Simulation summary

* amorphous InGaZnO4 of low density (5.53 g/cm³), In atom (bonded to 5 O at 2.07 to 2.24 Å), defect-free, quenched sample 7: HSE06 on r2SCAN geometries (remark: such values missed their lab check, which had only other elements; a learned potential made the glass) ¹¹⁵In quadrupolar coupling constant C_Q 307 MHz
* Si(100)-(2×1), with one H on each dimer atom, ordered monolayer of the alkene C13H26 (Si-H* + R-CH=CH2 → Si-CH2CH2R*, R = undecyl), 3.38 molecules per nm², 2 per cell: rev-vdW-DF2 (remark: this kind of calculation missed its lab check) d_SAM (top uncoated-surface atom to top adsorbate atom, excl. H) 10.7 Å
* α-cristobalite SiO2(101) surface with 4.9 single silanol groups per nm², C atom (in C7H19HfN2O; bonded to 3 H and O) of the adsorbed product of the step O-Hf(NEtMe)3* + MeOH → O-Hf(NEtMe)2(OMe)* + HNEtMe (earlier: Hf(NEtMe)4 binds at O-H and loses NEtMe as HNEtMe), adsorbate coverage of 0.61 per nm²: HSE06 ΔSCF on r2SCAN+rVV10 geometries (remark: its lab check passed, but had no case like this; the product may have lower forms) C 1s binding energy (referenced to the vacuum level of the adsorbate-free surface, calibrated to one measured line) 291.66 eV
* non-crystalline HfO2, one H2 molecule, at one supercell's bottleneck, ringed by 4 Hf and 4 O atoms and centred 1.8 Å from the nearest atom of the empty host, with a closest H–O contact of 1.74 Å: PBE0-D3(BJ) on r2SCAN+rVV10 geometries (remark: not checked against measurements; a learned potential made the glass; for the intact gas, which may also react with the glass) activation energy for permeation, from the gas phase to the top of the easiest path through the glass 1.44 eV, ETS − E_min for diffusion (TS: highest point of the easiest path through the glass, min: lowest-energy site) 1.52 eV
* Ru(0001) under 3% of biaxial tension: r2SCAN+rVV10 d-band center of surface-layer Ru relative to the Fermi level -1.47 eV
* CH3CC* dissociation to CH2CC* + H* at the (321) surface of molybdenum: harmonic transition-state theory on rev-vdW-DF2 (remark: this method missed its lab check on barriers) lg(k_fwd/s⁻¹) at 200 °C 9.1, lg(k_fwd/s⁻¹) at 300 °C 9.8, lg(k_fwd/s⁻¹) at 400 °C 10.2, 300 °C reverse rate constant per site at unit coverages, log10(k/s⁻¹) 6.8
* the gas-phase dissociative ionization e⁻ + Si(O)H → SiO + H⁺ + 2 e⁻: r2SCAN-D4//ωB97X-D3(BJ) (remark: not checked against measurements) minimum energy thermochemically required for the reaction at 0 K 14.80 eV